Computed values

r²SCAN gives a self-supporting film (orientation (111), thickness 3.11 nm) of cubic iridium (Fm-3m, cubic) (slab of 14 atomic layers, ordered N adlayer (7.8 atoms/nm²) on the top surface, 300 K, transport along [1-21]) (remark: not checked against measurements; the adsorbed layer is unstable against desorbing as molecules) a ballistic conductance per width G/W at -0.2 eV relative to the Fermi level of 60.0 G₀/nm, a ballistic conductance per width G/W at -0.1 eV relative to the Fermi level of 60.9 G₀/nm, a ballistic conductance per width G/W at +0.1 eV relative to the Fermi level of 59.8 G₀/nm and a ballistic conductance per width G/W at +0.2 eV relative to the Fermi level of 58.6 G₀/nm.

PBEsol on rescaled r2SCAN geometries gives a free-standing 0.57 nm thick (001) film of TaP (I41md) (4 atomic layers, unlike faces with the top one Ta-terminated, with 9 O atoms/nm² adsorbed in an ordered layer on the top face, 300 K, current along the more conductive in-plane <100> axis) (remark: not checked against measurements) a ballistic conductance per width G/W at -0.2 eV relative to the Fermi level of 3.32 G₀/nm, a ballistic conductance per width G/W at -0.1 eV relative to the Fermi level of 4.14 G₀/nm, a ballistic conductance per width G/W at +0.1 eV relative to the Fermi level of 4.31 G₀/nm and a ballistic conductance per width G/W at +0.2 eV relative to the Fermi level of 4.33 G₀/nm.

r²SCAN predicts that a self-supporting film (orientation (101), thickness 1.83 nm) of tetragonal titanium trialuminide (I4/mmm, tetragonal) (D0₂₂ structure, 21 atomic layers, Al-terminated on both faces with the cut 0.87 Å above the next Al layer, 300 K, current along [010]) (remark: not checked against measurements) has a ballistic conductance per width G/W at -0.2 eV relative to the Fermi level of 11.8 G₀/nm, a ballistic conductance per width G/W at -0.1 eV relative to the Fermi level of 11.3 G₀/nm, a ballistic conductance per width G/W at +0.1 eV relative to the Fermi level of 8.98 G₀/nm and a ballistic conductance per width G/W at +0.2 eV relative to the Fermi level of 8.00 G₀/nm.

PBEsol + non-self-consistent spin-orbit coupling on rescaled r2SCAN geometries gives a self-supporting film (orientation (01-11), thickness 0.47 nm) of trigonal tantalum heminitride (P-3m1, trigonal) (6-atomic-layer slab, both surfaces Ta-terminated, unrelaxed spacing of 0.18 Å to the subsurface N layer, T = 300 K, transport along [11-2-3]) (remark: not checked against measurements; very sensitive to the Fermi level) a ballistic Landauer conductance per width of 3.13 G₀/nm, a conductance per unit cross-section in the ballistic limit of 0.521 ×10¹⁵ S/m², a per-area ballistic conductance ratio (G/A)/(G/A)_bulk of 0.648 and a bulk-normalized conductivity (CRTA, same τ as bulk) of 0.296.

RPBE on rescaled r2SCAN geometries predicts that a self-supporting film (orientation (0001), thickness 0.19 nm) of hexagonal dipalladium silicide (P-62m, hexagonal) (1 atomic layer, Pd/Si planes terminating both faces, slab boundary 1.75 Å above the next Pd/Si layer, 300 K, in-plane current along [1-100]) (remark: not checked against measurements) has a ballistic conductance per width G/W at -0.2 eV relative to the Fermi level of 2.53 G₀/nm.

PBEsol on rescaled r2SCAN geometries predicts that a self-supporting film (orientation (111), thickness 0.87 nm) of orthorhombic titanium disilicide (Fddd, orthorhombic) (a < b < c setting, 14 atomic layers, Si-terminated on both faces with the cut 0.28 Å above the next Si layer, ordered H adlayer of 4.4 atoms/nm² on the top face, 300 K, current along [10-1]) (remark: not checked against measurements) has a ballistic conductance per width G/W at -0.2 eV relative to the Fermi level of 4.45 G₀/nm, a ballistic conductance per width G/W at -0.1 eV relative to the Fermi level of 3.97 G₀/nm, a ballistic conductance per width G/W at +0.1 eV relative to the Fermi level of 3.78 G₀/nm and a ballistic conductance per width G/W at +0.2 eV relative to the Fermi level of 3.41 G₀/nm.

PBEsol + non-self-consistent spin-orbit coupling on rescaled r2SCAN geometries predicts that a self-supporting film (orientation (110), thickness 1.12 nm) of cubic wolfram (Im-3m, cubic) (slab of 5 atomic layers, ordered O adlayer (7 atoms/nm²) on the top surface, 300 K, transport along [001]) (remark: not checked against measurements) has a ballistic conductance per width G/W at -0.2 eV relative to the Fermi level of 10.8 G₀/nm, a ballistic conductance per width G/W at -0.1 eV relative to the Fermi level of 10.5 G₀/nm, a ballistic conductance per width G/W at +0.1 eV relative to the Fermi level of 11.2 G₀/nm and a ballistic conductance per width G/W at +0.2 eV relative to the Fermi level of 11.0 G₀/nm.

PBEsol on rescaled r2SCAN geometries predicts that a self-supporting film (orientation (110), thickness 3.1 nm) of cubic PtAl (P2$_{1}$3, cubic) (54 atomic layers thick, Al outermost and Al/Pt second on each side, 0.65 Å apart before relaxation, current in the [1-10] direction at 300 K) (remark: not checked against measurements) has a ballistic Landauer conductance per width of 11.0 G₀/nm, a conductance per unit cross-section in the ballistic limit of 0.275 ×10¹⁵ S/m², a per-area ballistic conductance ratio (G/A)/(G/A)_bulk of 1.36 and a bulk-normalized conductivity (CRTA, same τ as bulk) of 1.07.